Computed values

Compound	Space group	Case	Method	Remark	Result
formation of the [TaF(OH)5]⁻ anion by H⁺ release from aqueous [TaF(OH)4(H2O)]	-	-	ωB97M-V/SMD//B3LYP-D4 with 12 explicit outer waters plus a DLPNO-CCSD(T) correction found without them	the same calculation in ωB97M-V/SMD missed its lab check; the method's mean absolute error on like measurements is 1.9 log units	negative base-10 logarithm of the acid dissociation constant at 25 °C 7.1
reaction Mo(C6H6)* + O* → Mo(cyclo[CCHCHCHCHCH])* + OH* on Mo(321)	-	-	rev-vdW-DF2	the barrier may be far too high, as the path may not begin at the reactant's lowest pose	TS C···H distance (bond cleavage) 1.50 Å; length of the forming H-O bond in the transition state 1.16 Å; imaginary frequency of the transition state (magnitude, rigid slab) 1050 cm⁻¹; transition-state net Bader charge of the adsorbate -1.03 e; ZPE(TS) − ZPE(reactant state) -0.03 eV
Hf0.5Zr0.5O2 (Pca2₁) doped with Ce at 6.25% of the cation sublattice	-	(111)-oriented film, ε = 0% (biaxial), one Hf15Zr15Ce2O64 special quasirandom structure, monodomain, x1 along the long cell axis, x3 along P referenced to fluorite	r2SCAN	not checked against measurements	stiffness coefficient C44 88 GPa; stiffness coefficient C55 82 GPa; stiffness coefficient C66 121 GPa
La3In4Ge	I4/mcm	r2SCAN structure	r2SCAN+SOC + Boltzmann transport with a constant mean free path	the same calculation in r2SCAN missed its lab check; the mean Hall coefficient's sign depends on the scattering that is assumed	weak-field ordinary Hall coefficient at 295 K with the magnetic field along the a axis -1.29 ×10⁻¹⁰ m³/C; ordinary Hall resistivity per unit field ρH/B at 295 K for weak B along c (negative for electron-like conduction) 5.37 ×10⁻¹⁰ m³/C; ordinary Hall effect (OHE) coefficient averaged over orientations at 295 K (weak field, negative for electrons) 0.931 ×10⁻¹⁰ m³/C
O vacancy near the Al2O3/4H-SiC(0001) interface	-	5.9 Å into the amorphous Al2O3 from interface 1, the Si face, (0001), of 4H-SiC against Al2O3, at a site bonded to 3 Al, Fermi level at the VBM of 4H-SiC, against O2 molecules	r2SCAN	one site in one model; includes a wider rearrangement of the stack; not converged with the cell's size; a lower structure may be missing; not checked against measurements	ΔEf, charge state +2 2.98 eV
a-InGaZnO4 (6.9 OH/nm²)	-	Cl atom (bonded to Si; accepting an H bond from O; one of 3 alike) of intact adsorbed SiCl4, areal coverage of 0.86 per square nanometer	PBEsol ΔSCF on r2SCAN+rVV10 geometries	its lab check passed, but had no case like this; one small patch, and a learned potential made the glass; the surface is metastable, as it has a lower form; at best metastable, as a reacted form is lower	EB(Cl 2p3/2) (adsorbate-free surface E_vac = 0, calibrated to one experimental line) 203.68 eV
polar orthorhombic (Pca21) ZrO2 with Ga on 6.25% of the cation sites and compensating vacancies on 1.56% of the O sites	-	(111) film, equibiaxial strain +2%, one SQS realization, cell contents Zr30Ga2O63	r2SCAN+rVV10	-	effective coordination number around Ga 5.0; d_mean(Ga), bond length 1.970 Å; effective coordination number around Zr 6.4; d_mean(Zr), bond length 2.142 Å; effective coordination number around O 3.2; d_mean(O), bond length 2.132 Å
gaseous NiI(NH2)⁺	-	doublet, rearranged, cation of: amidoiodonickel	ωB97X-D3(BJ)	a ground state's spin is unsure	ZPE correction 0.769 eV; smallest harmonic wavenumber 113 cm⁻¹; ω_max (harmonic) 3596 cm⁻¹
fragmentation of gaseous SiF3(SH) into SiF3 and SH⁻ upon electron capture	-	-	CCSD(T)//ωB97X-D3(BJ)	not checked against measurements	thermochemical threshold Eth(0 K) 1.90 eV
O vacancy with added 2 H near the interface of amorphous Al2O3 on β-Ga2O3(-201)	-	1.1 Å into the β-Ga2O3 from interface 1	HISS	one site in one model; the passivant doesn't stay bonded at the defect; includes a wider rearrangement of the stack; not checked against measurements	passivation reaction energy (negative if exothermic) exchanging atoms with H2 molecules (Fermi level at mid-gap of β-Ga2O3) -2.56 eV
MeOH adsorbed on bare hexagonal La2O3(0001)	-	coverage 0.83 per nm², reacted: split into CH3O (on La) and H (on La and O), 1 O-H bond opened	HSE06-D3//r2SCAN+rVV10	other products may be lower	adsorption energy with surface reaction, referenced to the gas-phase molecule (exothermic negative) -0.95 eV
gas-phase reaction NH3 + SiH(OSiH3)3 → H2 + Si(NH2)(OSiH3)3	-	second reactant: a molecular model of a hydride; surface modeled: silica	CCSD(T)//ωB97X-D3(BJ)	not checked against measurements	enthalpy of activation at 298 K (singlet pathway, from separated reactants) 150.2 kJ/mol